{"compound": "ordered Ga0.6Al0.4P0.2Sb0.8", "space_group": "R3m, rhombohedral", "system": "(11-20) slab, thickness t = 4.2 Å", "method": "r2SCAN", "mean nearest-neighbour distance [Å]": 2.514, "slab thickness between the outermost nuclei [Å]": 2.865, "shortest nearest-neighbor distance [Å]": 2.291}